Computed values

* Hf2ZrTiO8 (#3), +1% biaxial strain in the (001) plane: PBEsol E_strained − E_unstrained 2.142 meV atom⁻¹, ⟨σ∥⟩ (tension positive) 2.776 GPa